When Ta4Nb2C5 (C2/m) is calculated with DFT (r2SCAN), the elastic constant (C46) is 31.6 GPa.
When Ru$_2$InP (Pmmn) is calculated with DFT (r2SCAN), the elastic constant (C44) is 72.1 GPa, the elastic constant (C55) is 47.1 GPa and the elastic constant (C66) is 87.0 GPa.
When CoPd5Se (P4/mmm) is calculated with DFT (r2SCAN), the elastic constant (C11) is 208 GPa, the elastic constant (C12) is 123 GPa, the elastic constant (C13) is 130 GPa, the elastic constant (C33) is 188 GPa, the elastic constant (C44) is 60.8 GPa and the elastic constant (C66) is 63.5 GPa.
When BiRuSe (P21/c) is calculated with DFT (r2SCAN), the elastic constant (C46) is -20.0 GPa.